Simulation summary

Task: estimate the r2SCAN result for Zr2Co3Sn2 (space group P-4m2) (remark: the magnetic order is undecided).
Answer: total magnetic moment per atom 0.00 μ_B/atom

Task: estimate the r2SCAN result for Hg2Zr (space group P4/mmm).
Answer: total magnetic moment per atom 0.00 μ_B/atom